{"compound": "ordered Mg0.75Cd0.25Te", "space_group": "P-43m, no. 215", "system": "Pt at an interstitial site (Pt_i), chemically ordered alloy", "method": "r2SCAN+rVV10", "distance from the Pt atom to its nearest neighbour, Te (charge +1) [Å]": 2.55, "distance from the Pt atom to its nearest neighbour, Mg (charge 0) [Å]": 2.71, "distance from the Pt atom to its nearest neighbour, Mg (charge -1) [Å]": 2.59, "distance from the Pt atom to its nearest neighbour, Mg (charge -2) [Å]": 2.74}